DFT results

1. amorphous SiO<sub>2</sub> with 4.1 OH/nm², reaction O-H* + MoCl5 → O-MoCl4* + HCl at a full inhibitor layer of 1,2,4-triazole (bound by triazole + OH* → C2H2N3* + H2O; 3.4 per nm²), 1.45 nm² supercell: optB88-vdW//r2SCAN+rVV10 (remark: not checked against measurements; one patch of a glass that a learned potential made; the slab has a lower form) transition-state level, with the zero of energy at the separated reactants 1.90 eV, activation barrier from the adsorbed state 3.46 eV, increase in TS energy caused by the inhibitor, relative to the uninhibited surface, each at its best site 2.52 eV, reaction energy with the products still adsorbed, referenced to the separated reactants 0.23 eV, reaction energy from the separated reactants to the separated products 0.72 eV
2. bare W(110) slab, reaction Hf(MeCp)2Me(OMe) → C14H19HfO* + H* (by C-H scission; Hf(MeCp)2Me(OMe) = methoxo(methyl)bis(methylcyclopentadienyl)hafnium) at a full inhibitor layer of 3-hexyne (bound by hexyne → C6H9* + ½ H2; 3.4 per nm²), less one molecule per cell,, 1.48 nm² supercell: r2SCAN+rVV10 (remark: not checked against measurements; an unconfirmed saddle) transition-state level, with the zero of energy at the separated reactants 0.14 eV, activation barrier from the adsorbed state 1.11 eV, increase in TS energy caused by the inhibitor, relative to the uninhibited surface, each at its best site 3.08 eV
3. bare Mo(110), reaction MoO2Cl2 → MoO2Cl* + Cl* at a full inhibitor layer of hexafluoroacetylacetone (enol) (bound by Hhfac → C5HO2F6* + ½ H2; 2.6 per nm²), 1.54 nm² cell: r2SCAN+rVV10 (remark: not checked against measurements; the top may be a constrained point on the way into the layer) transition-state level, with the zero of energy at the separated reactants 1.30 eV
4. bare Cu(111), reaction [C8H17S]* + Ru(EtCp)2 → EtCp* + [C8H17S]Ru(EtCp) (Ru(EtCp)2 = bis(ethylcyclopentadienyl)ruthenium) at a full inhibitor layer of 1-octanethiol (bound by OctSH → C8H17S* + ½ H2; 6.1 per nm²), 1.48 nm² cell: optB88-vdW//r2SCAN+rVV10 (remark: not checked against measurements; an inhibitor lifts off the surface, over an unknown barrier; from a constrained structure, not a true saddle) transition-state level, with the zero of energy at the separated reactants 8.21 eV, activation barrier from the adsorbed state 8.87 eV
5. amorphous HfO<sub>2</sub> with 6.7 OH/nm², reaction O-H* + HfI4 → O-HfI3* + HI at a full inhibitor layer of acetylacetone (enol) (bound by Hacac + OH* → C5H7O2* + H2O; 3.3 per nm²), 1.19 nm² supercell: optB88-vdW//r2SCAN+rVV10 (remark: not checked against measurements; a surface atom is drawn up, over an unknown barrier; an unconfirmed saddle; one patch of a glass that a learned potential made) transition-state level, with the zero of energy at the separated reactants 0.45 eV, activation barrier from the adsorbed state 1.19 eV, increase in TS energy caused by the inhibitor, relative to the uninhibited surface, each at its best site 2.43 eV
6. amorphous Al2O3 with 7.2 OH per nm², reaction Ta(NMe2)5 → Ta(NMe2)4* + NMe2* (Ta(NMe2)5 = pentakis(dimethylamido)tantalum), 1.11 nm² cell: rev-vdW-DF2//r2SCAN+rVV10 (remark: r2SCAN+rVV10 missed its lab check on barriers; a higher saddle may lie on the way; a lower path may exist; crowded by its periodic images; one patch of a glass that a learned potential made; other bonds change too; the slab has a lower form) transition-state level, with the zero of energy at the separated reactants 1.42 eV
7. bare Ru(0001) slab, reaction MoOF4 → MoF4* + O*, 1.01 nm² supercell: rev-vdW-DF2//r2SCAN+rVV10 (remark: r2SCAN+rVV10 missed its lab check on barriers; a lower path may exist; a structure isn't fully relaxed; an unconfirmed saddle) transition-state level, with the zero of energy at the separated reactants -1.46 eV
8. amorphous Si3N4 with 4.3 NH2 and 4.3 NH per nm², reaction [C2H2N3]* + Hf(NMe2)4 → NMe2* + [C2H2N3]Hf(NMe2)3 (Hf(NMe2)4 = tetrakis(dimethylamido)hafnium) at a full inhibitor layer of 1,2,4-triazole (bound by triazole + NH2* → C2H2N3* + NH3; 3.4 per nm²), less one molecule per cell,, 1.16 nm² cell: HSE06-D3(BJ)//r2SCAN+rVV10 (remark: not checked against measurements; its edge-sharing tetrahedra may be unusually reactive; one patch of a glass that a learned potential made; the slab has a lower form) transition-state level, with the zero of energy at the separated reactants 0.75 eV, activation barrier from the adsorbed state 1.92 eV, reaction energy with the products still adsorbed, referenced to the separated reactants -1.60 eV, reaction energy from the separated reactants to the separated products -0.75 eV
9. InGaZnO<sub>4</sub> glass, reaction In-O + H2O → In-OH + H-O of one molecule with one In-O bond, at one 2.27 Å bond picked as typical, with the attacked In bonded to 6 O, and the leaving O to 2 Ga, 1 Zn and 1 In at angles of 95°, 96° and 96° to the bond: rev-vdW-DF2 on r2SCAN+rVV10 geometries (remark: barely checked against measurements; a learned potential made the glass; other bonds change too; probably about 0.2 eV too low, to judge by coupled cluster on molecules; the search is unsure in glasses with a metal; the attacked bond doesn't fully break; a higher saddle may lie on the way) energy of the activated complex relative to the free gas and the bare glass 1.28 eV
10. silicon (100)-(2×1) with a single chlorine on each dimer atom, etch step Cl(g) → Cl (on the site's own Si), with the surface's Ge-Si (the named bond) parted (the first reaction of Cl• near the Si-Ge back bond of (*Ge)(*Si)SiCl2; once the site has reacted with 1 Cl2; Ge in place of one of the site's Si neighbours), 1.18 nm² surface cell: HSE06-D3(BJ)//r2SCAN+rVV10 (remark: this method missed its lab check on barriers; another bond may react more easily; includes the strain of a crowded layer; semilocal DFT tends to lower or remove radicals' barriers; the path was followed in a higher electronic state; the saddle may be that of another motion; without the halogen atom's spin-orbit coupling) relative energy of the transition state, with the separated reactants as zero -0.20 eV
11. bare TiN(100), reaction [C2H6N]* + Ru(chd)(CO)3 → [C2H6N]Ru(chd)(CO)2* + CO (Ru(chd)(CO)3 = tricarbonyl(1,3-cyclohexadiene)ruthenium) at a full inhibitor layer of bis(dimethylamino)dimethylsilane (bound by SiMe2(NMe2)2 → SiC4H12N* + C2H6N*; 1.1 per nm²), 1.78 nm² cell: rev-vdW-DF2//r2SCAN+rVV10 (remark: not checked against measurements; a spectator ligand has slipped on or left its metal; from a constrained structure, not a true saddle; its electronic state is in doubt; the true top may be higher) transition-state level, with the zero of energy at the separated reactants 1.66 eV, activation barrier from the adsorbed state 2.09 eV
12. SiBCN glass (H atomic fraction 8%, model stoichiometry Si<sub>28</sub>B<sub>24</sub>N<sub>54</sub>C<sub>8</sub>H<sub>10</sub>), reaction Si-N + H2 → Si-H + H-N of one molecule with one Si-N bond, one site chosen for a low TS energy: bond length 1.86 Å, Si under attack bound to 3 N and 1 C, departing N bound to 3 Si at 107° and 119° from the bond: r2SCAN on r2SCAN+rVV10 geometries (remark: barely checked against measurements; the glass is a bond-switching model; this glass's gap and easiest reactions may be those of defects; probably about 0.2 eV too low, to judge by coupled cluster on molecules) energy of the activated complex relative to the free gas and the bare glass 1.07 eV, energy barrier relative to the most stable pre-reaction complex at the bond 0.97 eV